Q: What does r2SCAN give for the Li interstitial (Li_i) in GaInZnO4 (R3m)?
A: The lithium Bader net charge at a total defect charge of +1 is 0.88 e.